DFT results

amorphous mixed oxide of indium, gallium and zinc in the atomic proportions 4:1:1, 48 In atoms, defect-free, melt-quenched sample 7; r2SCAN (remark: not checked against measurements; a learned potential made the glass); SD over atoms of the In 1s chemical shift (initial state): 0.28 eV; most negative deviation of the initial-state indium 1s binding energy from its mean: -0.56 eV; highest initial-state In 1s binding energy minus the mean for the same atoms: 0.65 eV
amorphous mixed oxide of indium, gallium and zinc in the atomic proportions 2:3:1, 24 In atoms, defect-free, melt-quenched sample 7; r2SCAN (remark: not checked against measurements; a learned potential made the glass); SD over atoms of the In 1s chemical shift (initial state): 0.28 eV; most negative deviation of the initial-state indium 1s binding energy from its mean: -0.36 eV; highest initial-state In 1s binding energy minus the mean for the same atoms: 0.67 eV